Calculated properties

TaPdAu [Ama2]; r2SCAN; ΔH_f -0.30 eV per atom
KBe2H2F3 [P31m]; r2SCAN+rVV10; ΔH_f -2.13 eV per atom
BiMgO(BO3) [Pnma]; r2SCAN+rVV10; ΔH_f -2.31 eV per atom
BaMgSnBi [I4/mmm]; r2SCAN+rVV10; ΔH_f -0.66 eV per atom
LuOI [R-3m]; r2SCAN+rVV10; ΔH_f -2.89 eV per atom
NbBe5 [P6/mmm]; PBE; ΔH_f -0.20 eV per atom
BaHgO2 [R-3m]; r2SCAN+rVV10; ΔH_f -1.79 eV per atom
RbMoO3Cl [Cm]; r2SCAN; ΔH_f -2.08 eV per atom
ThAuSi [P-6m2]; r2SCAN+rVV10; ΔH_f -0.84 eV per atom
Ca6Tl5F2 [I4/mmm]; PBE; ΔH_f -1.22 eV per atom
Bi2O3 [C2/m]; r2SCAN; ΔH_f -1.19 eV per atom; vs observed: Bi2O3 (P21/c): formation enthalpy = -571 kJ/mol (298 K)
ThPS [Imma]; r2SCAN; ΔH_f -1.76 eV per atom
Cs2BeTiO4 [Pnma]; r2SCAN; ΔH_f -2.66 eV per atom
alpha-BaCr2O7; r2SCAN; ΔH_f -2.22 eV per atom
Na5Li4Ta3S12 [P2/c]; r2SCAN; ΔH_f -1.36 eV per atom
ScCoSi [Pnma]; r2SCAN; ΔH_f -0.78 eV per atom
Cr5O12 [R-3]; r2SCAN+U; ΔH_f -1.84 eV per atom; vs observed: Cr5O12 (Pbcn): formation enthalpy = -2888.9 kJ/mol (298 K)
Li2NiGa [F-43m]; PBEsol; ΔH_f -0.28 eV per atom
ScMoC2 [R-3m]; r2SCAN; ΔH_f -0.44 eV per atom
SnMoO4 [I41/a]; r2SCAN; ΔH_f -1.84 eV per atom
NaCaNi2N2 [P-4m2]; r2SCAN; ΔH_f -0.41 eV per atom
Zr11Ga5 [I422]; PBE; ΔH_f -0.36 eV per atom
HfBe2 [P6/mmm]; r2SCAN; ΔH_f -0.20 eV per atom
NaTaO2 [R3m]; r2SCAN; ΔH_f -2.41 eV per atom
CaAu2Ge2 [P4/nmm]; r2SCAN; ΔH_f -0.45 eV per atom
LaCu4PO [Cmcm]; r2SCAN+rVV10; ΔH_f -1.15 eV per atom
ZnAlSbTe [Cc]; r2SCAN+rVV10; ΔH_f -0.35 eV per atom
BaSb2Te2S2 [Pnma]; r2SCANh; ΔH_f -0.76 eV per atom
CaCdSn2O6 [R3]; HSE06; ΔH_f -1.85 eV per atom
HfGe [Cmcm]; r2SCAN; ΔH_f -0.68 eV per atom
Mg3In3N2 [P-3m1]; r2SCAN; ΔH_f -0.43 eV per atom
P2S [P3121]; optB86b-vdW; ΔH_f 0.03 eV per atom; vs observed: P4S2 (phase not stated): formation enthalpy = -104 kJ/mol (298 K)